{"formula": "Nb2B3S(0001) surface", "sg": "P-3m1", "xc": "r²SCAN", "surface energy [J/m2]": 0.04}
{"formula": "NbVAsP(102) surface", "sg": "P2_1/m", "xc": "r²SCAN", "surface energy [J/m2]": 1.53}
{"formula": "RbK5Si6B18(0001) surface", "sg": "P-3m1", "xc": "r²SCAN", "surface energy [J/m2]": 0.55}
{"formula": "L21 Mn2TiAl(100) surface", "xc": "r²SCAN", "surface energy [J/m2]": 1.77}
{"formula": "TiMnRu2 intermetallic", "sg": "Fm-3m", "case": "(211) face", "xc": "r²SCAN", "surface energy [J/m2]": 2.65}
{"formula": "manganese fluoride (MnF3)", "sg": "R-3", "case": "(01-12) face", "xc": "r²SCAN+U", "surface energy [J/m2]": 0.45}
{"formula": "zinc zirconium nitride (ZnZrN2)", "sg": "P6_3mc", "case": "(10-10) face", "xc": "r²SCAN", "surface energy [J/m2]": 1.34}
{"formula": "Nb3Zn intermetallic", "sg": "Pm-3n", "case": "(310) face", "xc": "r²SCAN", "surface energy [J/m2]": 2.23}
{"formula": "orthorhombic KCN(101) surface", "sg": "Pmmn", "xc": "r²SCAN", "surface energy [J/m2]": 0.13}
{"formula": "tetragonal Mo2NiB2(201) surface", "case": "non-spin-polarized", "xc": "r²SCAN", "surface energy [J/m2]": 2.90}
{"formula": "zirconium nitride (Zr3N)", "sg": "P6_322", "case": "(10-10) face", "xc": "r²SCAN", "surface energy [J/m2]": 1.99}
{"formula": "ThMnCoSn2 intermetallic", "sg": "P4/nmm", "case": "(111) face", "xc": "r²SCAN", "surface energy [J/m2]": 1.14}